Simulation summary

Calculations on orthorhombic Ga (space group Cmcm, orthorhombic) (pressure: 12 GPa) with PET-OMat-S (machine-learned potential) yield a lowest optical phonon at the zone centre (negative if imaginary) of 65.42 cm⁻¹.
With DFT (LDA), we obtain for AgIn3As2Te2 (space group P-4m2) a lowest optical phonon at the zone centre (negative if imaginary) of 28.20 cm⁻¹.
With DFT-PBEsol, we obtain for Ag6N2O6SeS (space group R3) a lowest optical phonon at the zone centre (negative if imaginary) of 46.63 cm⁻¹.
Calculations on tetragonal MgCuPd2 (space group P4/mmm, tetragonal) (using the MgPtPd2 cell parameters) with DFT-PBEsol yield a lowest optical phonon at the zone centre (negative if imaginary) of 117.6 cm⁻¹.